Ga substituting for As near the interface of Al2O3 with the cation-terminated In0.5Ga0.5As(001) surface, 2.6 Å into the In0.5Ga0.5As from interface 1, the upper cation-terminated (001) face of In0.5Ga0.5As against Al2O3, at a site bonded to 2 Ga + 2 In, Fermi level at the VBM of In0.5Ga0.5As, against α-Ga and grey As by HSE06 (remark: one site in one model; includes a wider rearrangement of the stack; a hybrid's energy for a metal is a doubtful reference; not checked against measurements) -> formation energy (q = -1) 2.43 eV